Simulation summary

K2UTiS6 (Cm, no. 8); r2SCAN meta-GGA; quadrupole coupling size (Ti) 6.53 MHz; highest NQR line (Ti) 1.30 MHz
HfZrBiP (P-6m2, no. 187); r2SCAN meta-GGA; quadrupole coupling size (Zr) 6.12 MHz; highest NQR line (Zr) 1.84 MHz; field gradient Vzz (P) 0.15 ×10²¹ V/m²; field gradient's asymmetry (P) 0.00
FeSeS (P21/c, no. 14); r2SCAN meta-GGA; quadrupole coupling size (S) 23.4 MHz; highest NQR line (S) 11.8 MHz
VCo2Ni8 (C2/m, no. 12); r2SCAN meta-GGA; quadrupole coupling size (Co) 26.2 MHz; highest NQR line (Co) 5.30 MHz
Na4Al3Si3O12Cl (P-43n); r2SCAN meta-GGA; quadrupole coupling size (Al) 1.06 MHz; highest NQR line (Al) 0.318 MHz; field gradient Vzz (Si) 0.26 ×10²¹ V/m²; field gradient's asymmetry (Si) 0.00; field gradient Vzz (O) 5.86 ×10²¹ V/m²; field gradient's asymmetry (O) 0.27
Zr4TiNi (P4/mcc, no. 124); r2SCAN meta-GGA; quadrupole coupling size (Ti) 27.4 MHz; highest NQR line (Ti) 5.87 MHz; field gradient Vzz (Ni) 2.44 ×10²¹ V/m²; field gradient's asymmetry (Ni) 0.00; quadrupole coupling size (Ni) 9.56 MHz; highest NQR line (Ni) 4.78 MHz
Zr2Ti2In3 (Cmmm, no. 65); r2SCAN meta-GGA; quadrupole coupling size (Ti) 8.04 MHz; highest NQR line (Ti) 1.71 MHz
BaAuScSe2S (Cmcm, no. 63); r2SCAN meta-GGA; quadrupole coupling size (Sc) 8.83 MHz; highest NQR line (Sc) 1.89 MHz; field gradient Vzz (Se) 15.2 ×10²¹ V/m²; field gradient's asymmetry (Se) 0.26; field gradient Vzz (S) -3.82 ×10²¹ V/m²; field gradient's asymmetry (S) 0.74
Ca2ZrPt4Ge3 (P-4m2, no. 115); r2SCAN meta-GGA; quadrupole coupling size (Zr) 14.0 MHz; highest NQR line (Zr) 4.21 MHz
Ti4NbC3N2 (R-3m, no. 166); r2SCAN meta-GGA; quadrupole coupling size (N) 0.145 MHz; highest NQR line (N) 0.108 MHz
InVMo2O8 (P-3m1, no. 164); r2SCAN+U; quadrupole coupling size (V) 9.59 MHz; highest NQR line (V) 2.04 MHz; field gradient Vzz (Mo) 2.58 ×10²¹ V/m²; field gradient's asymmetry (Mo) 0.05; quadrupole coupling size (Mo) 1.37 MHz; highest NQR line (Mo) 0.411 MHz
MgZrPt2Bi2 (I-42d, no. 122); r2SCAN meta-GGA; quadrupole coupling size (Zr) 2.77 MHz; highest NQR line (Zr) 0.830 MHz; field gradient Vzz (Bi) -18.5 ×10²¹ V/m²; field gradient's asymmetry (Bi) 0.69; quadrupole coupling size (Bi) 189 MHz; highest NQR line (Bi) 30.2 MHz
RaSrMnAmO6 (F-43m, no. 216); r2SCAN+U; quadrupole coupling size (O) 4.61 MHz; highest NQR line (O) 1.36 MHz
Rb2NaUI6 (P21/c, no. 14); r2SCAN+U; quadrupole coupling size (Na) 0.345 MHz; highest NQR line (Na) 0.197 MHz
Rb4IO6 (R-3c); r2SCAN meta-GGA; quadrupole coupling size (O) 7.55 MHz; highest NQR line (O) 2.09 MHz
LaPdGaAl2 (Imm2); r2SCAN meta-GGA; quadrupole coupling size (Pd) 35.2 MHz; highest NQR line (Pd) 10.1 MHz; field gradient Vzz (Ga) 5.43 ×10²¹ V/m²; field gradient's asymmetry (Ga) 0.66; quadrupole coupling size (Ga) 22.5 MHz; highest NQR line (Ga) 12.0 MHz